[DD-PBE0 on HSE06 geometries] zinc-blende GaAs (F-43m), N on As's site next to a vacancy of Ga, charge -1, spin 1, about Cs symmetry, nucleus: As with 4 Ga at 2.45 to 2.47 Å, 4.06 Å from the atom with the most spin, mean of 2 alike (remark: the isotropic part lacks core polarization): isotropic part of the ⁷⁵As hyperfine interaction = 5.98 MHz, axial component T of the As-75 hyperfine tensor (A∥ = a_iso + 2T) = 7.99 MHz